First-principles data

crystal; symmetry; system; functional; remark; calculated band gap [eV]
Cu2SnTe3; Imm2; +1.6% biaxial strain in the (001) plane; HSE12s; doubtful; 0.3